With r2SCAN+rVV10, we obtain for a C atom (bonded to O and 2 C, and to O of the surface) of intact adsorbed hexafluoroacetylacetone (enol) on a-HfO2 with OH coverage of 6.7 nm⁻² (at a coverage of 0.84/nm²) (remark: one small patch, and a learned potential made the glass; at best metastable, as a reacted form is lower; a bond of the surface opens) a d(C–O) of 1.43 Å, a smallest bonded C–C distance of 1.49 Å, a largest bond length d(C–C) of 1.54 Å, a distance from adsorbate C to the bonded surface O atom of 1.39 Å and a height relative to the topmost heavy atom of the surface before adsorption of -0.6 Å.